DFT results

Within a collision-limit estimate on ωB97M(2)//PBE0-D3(BJ), the gas-phase reaction [MoCl5]2 → 2 MoCl5 (remark: not checked against measurements; a ground state's spin is unsure) is found to have a log10 of the upper limit to the high-pressure-limit rate constant (s⁻¹) at 200 °C of 11.3 and a log10 of the upper limit to the high-pressure-limit rate constant (s⁻¹) at 300 °C of 12.8.
Within a collision-limit estimate on ωB97M(2)//PBE0-D3(BJ), the gas-phase reaction BCl2(NCO) → BCl2 + NCO (remark: not checked against measurements) is found to have a log10 of the upper limit to the high-pressure-limit rate constant (s⁻¹) at 200 °C of -43.1, a log10 of the upper limit to the high-pressure-limit rate constant (s⁻¹) at 300 °C of -32.4 and a log10 of the upper limit to the high-pressure-limit rate constant (s⁻¹) at 400 °C of -24.8.
Within a collision-limit estimate on ωB97M(2)//PBE0-D3(BJ), the gas-phase reaction TaEt4 → TaEt3 + Et (remark: not checked against measurements; a ground state's spin is unsure) is found to have a log10 of the upper limit to the high-pressure-limit rate constant (s⁻¹) at 200 °C of -10.9, a log10 of the upper limit to the high-pressure-limit rate constant (s⁻¹) at 300 °C of -5.6 and a log10 of the upper limit to the high-pressure-limit rate constant (s⁻¹) at 400 °C of -1.9.
Within a collision-limit estimate on ωB97M-V//PBE0-D3(BJ), the gas-phase reaction Bi(OtBu)3 → Bi(OtBu)2 + OtBu (remark: not checked against measurements) is found to have a log10 of the upper limit to the high-pressure-limit rate constant (s⁻¹) at 200 °C of -9.6, a log10 of the upper limit to the high-pressure-limit rate constant (s⁻¹) at 300 °C of -4.3 and a log10 of the upper limit to the high-pressure-limit rate constant (s⁻¹) at 400 °C of -0.6.
the gas-phase reaction [Sc(nPr)3]2 → 2 Sc(nPr)3 was studied in a collision-limit estimate on ωB97M(2)//PBE0-D3(BJ) (remark: not checked against measurements), where its log10 of the upper limit to the high-pressure-limit rate constant (s⁻¹) at 200 °C equals -3.2, its log10 of the upper limit to the high-pressure-limit rate constant (s⁻¹) at 300 °C equals 0.8 and its log10 of the upper limit to the high-pressure-limit rate constant (s⁻¹) at 400 °C equals 3.5.
Within a collision-limit estimate on ωB97M(2)//PBE0-D3(BJ), the gas-phase reaction SiPh(OMe)3 → Si(OMe)3 + Ph (remark: not checked against measurements) is found to have a log10 of the upper limit to the high-pressure-limit rate constant (s⁻¹) at 200 °C of -30.5, a log10 of the upper limit to the high-pressure-limit rate constant (s⁻¹) at 300 °C of -21.7 and a log10 of the upper limit to the high-pressure-limit rate constant (s⁻¹) at 400 °C of -15.5.
Within a collision-limit estimate on r2SCAN-D4//PBE0-D3(BJ), the gas-phase reaction [SrEt2]2 → 2 SrEt2 (remark: not checked against measurements) is found to have a log10 of the upper limit to the high-pressure-limit rate constant (s⁻¹) at 200 °C of -6.6, a log10 of the upper limit to the high-pressure-limit rate constant (s⁻¹) at 300 °C of -2.2 and a log10 of the upper limit to the high-pressure-limit rate constant (s⁻¹) at 400 °C of 0.8.
the gas-phase reaction Sc(iPr)Cl2 → ScCl2 + iPr was studied in a collision-limit estimate on PBE0-D3(BJ) (remark: not checked against measurements), where its log10 of the upper limit to the high-pressure-limit rate constant (s⁻¹) at 200 °C equals -8.8, its log10 of the upper limit to the high-pressure-limit rate constant (s⁻¹) at 300 °C equals -4.0 and its log10 of the upper limit to the high-pressure-limit rate constant (s⁻¹) at 400 °C equals -0.6.